| crystal | space group | case | functional | remark | result | measured |
|---|---|---|---|---|---|---|
| bcc Ta | - | (3 1 1)-oriented surface, d_slab = 6.4 Å | HSE06 | doubtful: it includes the strain energy of another functional's geometry | surface energy 2.98 J/m² | Ta (bcc, Im-3m): mean surface energy = 2.9 J/m² (best value, extrapolated to 0 K) |
| Ti5In2Bi | I4/mmm, No. 139 | - | r2SCAN+SOC | - | density of states within about 0.4 eV of the Fermi level 0.878 states/eV per atom | - |